r2SCAN+SOC gives the Sn2Pd4La(001) surface (space group P42/mnm, tetragonal) (10.6-Å-thick slab) a work function of 4.1 eV.
r2SCAN predicts that a neutral La-on-Rh antisite in LaRhSiN (space group P4/nmm) (32-atom cell) has an avg. 1NN radial relaxation around the defect (+ outward, − inward) of 0.343 Å and a largest displacement of a host atom of 0.563 Å.